Computed values

Within PW91, CdZnSSe (R3m) is found to have a volume of 24.6 Å³ per atom.